Calculated properties

formula	case	method	result
TS for the homogeneous vapor-phase exchange of ligands that converts BBr₃ and AlCl₃ into BBr₂Cl and AlBrCl₂	singlet path, step 1 of 2	ωB97X-D3(BJ)	r_Al–Br (bond formed during the reaction) 2.51 Å; MBO of the Al–Br bond that forms in the reaction 0.56
reaction intermediate of TiBr$_{4}$ + Al(CH$_{3}$)$_{2}$Cl → TiBr$_{3}$Cl + Al(CH$_{3}$)$_{2}$Br (ligand exchange, gas phase)	singlet, with both the old and the new bonds	ωB97X-D3(BJ)	r_Al–Br (bond formed during the reaction) 2.46 Å; MBO of the Al–Br bond that forms in the reaction 0.54
reaction intermediate of ScBr$_{3}$ + Al(CH$_{3}$)$_{3}$ → Sc(CH$_{3}$)Br$_{2}$ + Al(CH$_{3}$)$_{2}$Br (ligand exchange, gas phase)	singlet, with both the old and the new bonds	ωB97X-D3(BJ)	r_Al–Br (bond formed during the reaction) 2.51 Å; MBO of the Al–Br bond that forms in the reaction 0.47
reaction intermediate of MoO$_{2}$Br$_{2}$ + AlH(CH$_{3}$)$_{2}$ → MoH(O)$_{2}$Br + Al(CH$_{3}$)$_{2}$Br (ligand exchange, gas phase)	singlet, with both the old and the new bonds	ωB97X-D3(BJ)	r_Al–Br (bond formed during the reaction) 2.41 Å; MBO of the Al–Br bond that forms in the reaction 0.60
gaseous AlBr2⁻	singlet, anion of: aluminium dibromide	ωB97X-D3(BJ)	aluminum–bromine distance (centre to ligand) 2.452 Å; θ(Br–Al–Br) 98 °
gaseous AlBr3(PMe3)	-	PBE0-D3(BJ)	Al-Br internuclear separation (center-ligand) 2.282 Å; Al-P internuclear separation (center-ligand) 2.395 Å; intrinsic atomic orbital (IAO) charge of the central Al atom 0.62 e; q$_{Bader}$(Al), central atom 2.33 e
gaseous AlBr3(NMe3)	-	PBE0-D3(BJ)	Al-Br internuclear separation (center-ligand) 2.279 Å; Al-N internuclear separation (center-ligand) 2.013 Å; intrinsic atomic orbital (IAO) charge of the central Al atom 0.78 e; q$_{Bader}$(Al), central atom 2.37 e
gaseous Al(CH3)Br2	-	PBE0-D3(BJ)	Al-L bond length (L = Br donor atom, central Al) 2.246 Å; Al-L bond length (L = C donor atom, central Al) 1.93 Å; intrinsic atomic orbital charge of the central Al atom 0.94 e; net Bader charge on the Al center 2.29 e
the product complex of the gas-phase ligand exchange SiBr4 + AlH(CH3)2 → SiHBr3 + Al(CH3)2Br	singlet	ωB97X-D3(BJ)	r_Al–Br (bond formed during the reaction) 2.30 Å; MBO of the Al–Br bond that forms in the reaction 1.01
gaseous Al(CH3)BrCl	-	PBE0-D3(BJ)	Al-L bond length (L = Br donor atom, central Al) 2.245 Å; Al-L bond length (L = C donor atom, central Al) 1.928 Å; Al-L bond length (L = Cl donor atom, central Al) 2.091 Å; intrinsic atomic orbital charge of the central Al atom 1.02 e; net Bader charge on the Al center 2.32 e
the product complex of the gas-phase ligand exchange SiBr4 + AlCl3 → SiBr3Cl + AlBrCl2	singlet	ωB97X-D3(BJ)	r_Al–Br (bond formed during the reaction) 2.24 Å; MBO of the Al–Br bond that forms in the reaction 1.17
gas-phase TiBr₄ + AlCl₃ ligand-exchange product complex before dissociation into TiBr₃Cl and AlBrCl₂	singlet	ωB97X-D3(BJ)	r_Al–Br (bond formed during the reaction) 2.24 Å; MBO of the Al–Br bond that forms in the reaction 1.23
gaseous AlBr⁺	doublet, cation of: aluminium monobromide	ωB97X-D3(BJ)	r(Al-Br) 2.171 Å
the reactant complex of the gas-phase ligand exchange ScBr3 + AlH(CH3)2 → ScHBr2 + Al(CH3)2Br	singlet	ωB97X-D3(BJ)	r_Al–Br (bond formed during the reaction) 2.50 Å; MBO of the Al–Br bond that forms in the reaction 0.50
product-side complex on the gas-phase ligand-exchange pathway from MoO$_{2}$Br$_{2}$ + AlH$_{3}$ to MoH(O)$_{2}$Br + AlH$_{2}$Br	singlet	ωB97X-D3(BJ)	r_Al–Br (bond formed during the reaction) 2.51 Å; MBO of the Al–Br bond that forms in the reaction 0.47
TS for the homogeneous vapor-phase exchange of ligands that converts SiBr₄ and AlCl₃ into SiBr₃Cl and AlBrCl₂	singlet path	ωB97X-D3(BJ)	distance between the Al and Br atoms of the bond being made 2.37 Å; Mayer bond order (MBO) of the Al–Br bond being formed 0.76
gaseous AlBr3(PMe3)⁻	doublet, anion of: tribromo(trimethylphosphine)aluminium	ωB97X-D3(BJ)	aluminum–bromine distance (centre to ligand) 2.489 Å; r(Al-P) 2.459 Å; θ(Br–Al–Br) 119 °; angle between the Al–Br and Al–P bonds 84 °